Calculated properties

RbAgIn$_2$Br$_8$ (space group P-1) by r²SCAN => formation energy -1.17 eV per atom
Ba2SrSn3O9 (space group P-3m1) by PBE => formation energy -2.13 eV per atom